crystal; symmetry; system; method; remark; result
potassium bromide (K2Br3); R-3c, rhombohedral; under 4 GPa pressure; DFT (PBEsol); doubtful; density of states within about 0.2 eV of the Fermi level 0.538 states/eV per atom
BiSbSeTe2; -; two-dimensional crystal, in-plane strain: +1.5%, biaxial; r2SCAN+D3(BJ); -; computed band gap 0.95 eV
SiSeCl2; C2/m, monoclinic; -; DFT-LDA; doubtful: it includes the strain energy of another functional's geometry; formation energy -0.36 eV per atom
copper indium aluminum selenide (Cu2InAlSe4); P-3m1, trigonal; -; DFT (PBEsol); -; bulk modulus 58 GPa
SnGeBi4S8; C2/m, monoclinic; -; rVV10; -; formation energy -0.49 eV per atom
ordered Mo0.5W0.5S2; P-6m2, hexagonal; under biaxial strain of -2% in the (0001) plane; GFN1-xTB (tight binding); "doubtful: it relaxed to a cell whose proportions differ from the given one's by over 8%; without LO-TO splitting"; highest zone-center phonon 458 cm⁻¹
intermetallic GdFe4Al8; I4/mmm, tetragonal; (001) in-plane biaxial strain of -2.4%, no out-of-plane cell relaxation; DFT (PBEsol); -; magnetic moment 0.89 μB per atom
tungsten molybdenum nitride (WMo2N3); P6_3/mmc, hexagonal; -; SCAN; -; density of states within about 0.4 eV of the Fermi level 0.446 states/eV per atom